Computed values

RPBE on rescaled r²SCAN geometries gives a free-standing (110) slab, 1.8 nm thick, of TiN (titanium nitride) in Fm-3m, No. 225 (12-layer slab at 300 K, current in the [001] direction) (remark: not checked against measurements; functionals differ widely on its moments) a G_ball/W (ΔEF = -0.2 eV) of 20.8 G₀/nm, a G_ball/W (ΔEF = -0.1 eV) of 21.7 G₀/nm, a G_ball/W (ΔEF = +0.1 eV) of 23.3 G₀/nm and a G_ball/W (ΔEF = +0.2 eV) of 23.8 G₀/nm.
DFT-r2SCAN gives a free-standing (110) slab, 2.35 nm thick, of Nb (niobium) in Im-3m, No. 229 (10-layer slab at 300 K, current in the [1-1-1] direction) (remark: not checked against measurements) a G_ball/W (ΔEF = -0.2 eV) of 46.7 G₀/nm, a G_ball/W (ΔEF = -0.1 eV) of 45.8 G₀/nm, a G_ball/W (ΔEF = +0.1 eV) of 41.6 G₀/nm and a G_ball/W (ΔEF = +0.2 eV) of 38.7 G₀/nm.